One Ar atom in Al2O3 in the amorphous state was studied in r2SCAN on r2SCAN+rVV10 geometries (remark: not checked against measurements; a learned potential made the glass; in some cells the gas only turns or shifts at the saddle, or a lower path may be missing), where its median permeation barrier over 5 cells (highest point on the lowest-barrier path through the glass, relative to the free gas) equals 5.22 eV.